When Zr2Hf6C4N [No. 12] is calculated with HSE, the energy relative to the composition-weighted average of Hf8C4N and Zr8C4N in their R-3m forms is -1.577 meV per atom.